Ti4TaCo3 (P4/mmm) / DFT-r2SCAN / volume: 14.0 Å³ per atom
cubic Rb2AgIrF6 (Fm-3m) / DFT-PBEsol (remark: without LO-TO splitting) / highest zone-center phonon frequency: 533 cm⁻¹